DFT results

[PBEsol] sulvanite Cu3NbS4 (P-43m), neutral S vacancy, 32-atom cell, from the pure elements: formation energy = 3.99 eV
[rVV10] ordered GeS0.5Te0.5 (P2_1/m, #11): Γ-point frequency of the computational cell's topmost phonon branch = 264.4 cm^-1
[PBE] MnCoNi2 (Pmmm, #47): cell length a = 2.556 Å, b-axis lattice constant = 3.549 Å, unit-cell parameter c = 5.053 Å, mass density = 8.378 g/cm³, mean nearest-neighbour distance = 2.481 Å, minimum interatomic distance = 2.447 Å
[r2SCAN+D3(BJ)] Bi4SSe5 (Pm), sheet, 2 layers: theoretical direct band gap = 0.777 eV